DFT results

Task: estimate the MS1 result for Liᵢ× in monoclinic In1 K1 P1 [C2/m, no. 12] (vs. pure elements, 36 atoms/cell) (remark: doubtful: it includes the strain energy of another functional's geometry).
Answer: formation energy 0.94 eV

Task: estimate the optPBE-vdW result for V_S× (site 1 of 2) in tetragonal Ca1 La5 S8 [I-4, no. 82] (vs. pure elements, 28 atoms/cell) (remark: doubtful: it includes the strain energy of another functional's geometry).
Answer: formation energy 4.42 eV

Q: What does r2SCAN give for a neutral O interstitial in MnVP2O8F2 [P-1] (28-atom cell, from the pure elements)?
A: The formation energy is 2.07 eV.

Task: estimate the r2SCAN result for Zn_Mg× in tetragonal ordered Mg₀.₂₅Cd₀.₅Zn₀.₂₅S [I-4, no. 82] (vs. pure elements, 32 atoms/cell).
Answer: formation energy 1.38 eV

Q: What does PBEsol+D3(BJ) give for a neutral Zn interstitial in Cu2ZnSnS4 [P-42c] (32-atom cell, from the pure elements) (remark: doubtful: it includes the strain energy of another functional's geometry)?
A: The formation energy is 1.51 eV.

Q: What does r2SCAN+D3(BJ) give for a neutral Cs vacancy (14-fold site) in Cs2PtP2 [Cmcm] (30-atom cell, from the pure elements) (remark: doubtful: it includes the strain energy of another functional's geometry)?
A: The formation energy is 1.89 eV.

Q: What does r2SCAN+SOC give for V_Cu× (site 3 of 3) in tetragonal Ba2 Cu4 Ge1 Sb3 [P-4m2, no. 115] (vs. pure elements, 30 atoms/cell) (remark: doubtful: it includes the strain energy of another functional's geometry)?
A: The formation energy is 0.49 eV.

Task: estimate the HSE06 result for V_Ga× (site 4 of 6) in monoclinic As1 Ga6 N3 P2 [Pm, no. 6] (vs. pure elements, 24 atoms/cell) (remark: doubtful: it includes the strain energy of another functional's geometry).
Answer: formation energy 3.57 eV

Task: estimate the PBEsol result for V_B× (site 7 of 7) in monoclinic As1 B7 P4 Sb2 [Cm, no. 8] (vs. pure elements, 42 atoms/cell).
Answer: formation energy 1.73 eV

Task: estimate the MACE-MPA-0 (machine-learned potential) result for a neutral Ni vacancy in PuNi2Si2 [I4/mmm] (40-atom cell, from the pure elements).
Answer: formation energy 1.65 eV

Task: estimate the r2SCAN+D3(BJ)-ATM result for V_Ca× (next to 6 Ca, 2 Sn and 6 Zn) in orthorhombic Ca6 Sn1 Zn5 [Immm, no. 71] (vs. pure elements, 24 atoms/cell).
Answer: formation energy 1.58 eV

Q: What does PBEsol give for a neutral Sn-on-Ag antisite (next to 2 Ag, 8 Pd and 2 Sn) in Pd6Ag5Sn [P2/m] (24-atom cell, from the pure elements)?
A: The formation energy is -1.26 eV.

Task: estimate the MS0 result for v_Ta× in trigonal C1 Si1 Ta1 V1 [P-3m1, no. 164] (vs. pure elements, 32 atoms/cell) (remark: doubtful: it includes the strain energy of another functional's geometry).
Answer: formation energy 2.62 eV

Task: estimate the PET-OMat-S (machine-learned potential) result for V_Mn× (site 2 of 5) in trigonal Mn3 Ta1 [P3m1, no. 156] (Ta-rich environment, 36 atoms per supercell) (remark: not the ground state).
Answer: formation energy 2.20 eV

Task: estimate the PET-OMat-S (machine-learned potential) result for a neutral Ag-on-Ca antisite in CaAgF3 [R3c] (30-atom cell, from the pure elements).
Answer: formation energy 8.23 eV

Task: estimate the SCAN result for V_Mg× in orthorhombic ordered Mg₀.₂₅Cd₀.₇₅O [Cmmm, no. 65] (vs. pure elements, 32 atoms/cell) (remark: doubtful: it includes the strain energy of another functional's geometry).
Answer: formation energy 7.27 eV

Q: What does PET-OMAD-S (machine-learned potential) give for V_Zr× (site 1 of 3) in monoclinic ordered Hf₀.₅Zr₁.₅TaN₃ [Cm, no. 8] (vs. pure elements, 36 atoms/cell)?
A: The formation energy is 3.47 eV.

Q: What does r2SCAN+SOC give for V_Ru× (next to 2 Mo, 5 Ru, 2 Ta and 4 W) in monoclinic Mo1 Ru5 Ta2 W2 [P2/m, no. 10] (vs. pure elements, 30 atoms/cell) (remark: doubtful: it includes the strain energy of another functional's geometry)?
A: The formation energy is 2.48 eV.

Task: estimate the r2SCAN-L result for V_Si× (next to 6 Ti and 3 Zr) in trigonal Si1 Ti1 Zr1 [P31m, no. 157] (vs. pure elements, 27 atoms/cell) (remark: doubtful: it includes the strain energy of another functional's geometry).
Answer: formation energy 4.24 eV

Task: estimate the HSE06 result for V_In× in triclinic Ba9 In4 [P-1, no. 2] (In-rich environment, 26 atoms per supercell) (remark: doubtful: it includes the strain energy of another functional's geometry).
Answer: formation energy 1.09 eV

Task: estimate the r2SCAN+rVV10 result for V_Li× in tetragonal Li1 O4 Rb1 W1 [I-4, no. 82] (vs. pure elements, 28 atoms/cell).
Answer: formation energy 6.15 eV

Q: What does HSE06 give for a neutral Si vacancy in AgAlSiTe4 [I-4] (35-atom cell, from the pure elements) (remark: doubtful: it includes the strain energy of another functional's geometry)?
A: The formation energy is 2.40 eV.

Q: What does r2SCAN-L give for V_Ge× (site 1 of 5) in tetragonal ordered Sn₀.₁Ge₀.₉ [I-4m2, no. 119] (Ge-rich environment, 30 atoms per supercell) (remark: doubtful: it includes the strain energy of another functional's geometry)?
A: The formation energy is 2.51 eV.

Task: estimate the r2SCAN result for As_Al× (site 1 of 3) in triclinic ordered Ga₀.₅Al₀.₅As₀.₅Sb₀.₅ [P1, no. 1] (vs. pure elements, 36 atoms/cell).
Answer: formation energy 2.24 eV

Q: What does PBEsol give for Ti_W× in orthorhombic B2 Ti1 W1 [Pmc2₁, no. 26] (vs. pure elements, 32 atoms/cell)?
A: The formation energy is -0.63 eV.

Task: estimate the r2SCAN result for Baᵢ× in tetragonal Ba2 Rh1 [P4₂/mnm, no. 136] (Ba-rich environment, 24 atoms per supercell).
Answer: formation energy 0.39 eV

Task: estimate the PET-OMat-S (machine-learned potential) result for V_Au× in tetragonal Au1 Ga3 Ni4 [P4/mmm, no. 123] (vs. pure elements, 32 atoms/cell).
Answer: formation energy 1.19 eV

Task: estimate the PET-OMAD-S (machine-learned potential) result for V_Zr× in hexagonal Hf3 Mg3 Zr1 [P6₃/m, no. 176] (vs. pure elements, 28 atoms/cell).
Answer: formation energy 2.31 eV

Task: estimate the PBEsol result for V_Cd× (next to 4 S) in orthorhombic ordered Cd₀.₄Zn₀.₆S₀.₆Se₀.₄ [Imm2, no. 44] (vs. pure elements, 30 atoms/cell).
Answer: formation energy 3.79 eV

Q: What does r2SCAN+D3(BJ)-ATM give for a neutral Ta vacancy in TaNb6In [Pm-3] (32-atom cell, from the pure elements) (remark: doubtful: it includes the strain energy of another functional's geometry)?
A: The formation energy is 3.65 eV.

Q: What does r2SCAN+rVV10+SOC give for V_Zr× in tetragonal ordered Hf₀.₅Zr₀.₅TaGe [I4mm, no. 107] (vs. pure elements, 30 atoms/cell) (remark: doubtful: it includes the strain energy of another functional's geometry)?
A: The formation energy is 4.81 eV.

Task: estimate the PBEsol result for Ag_In× (4-fold site) in tetragonal ordered SrAg₂In₁.₅Al₀.₅ [P-4m2, no. 115] (vs. pure elements, 30 atoms/cell).
Answer: formation energy 0.53 eV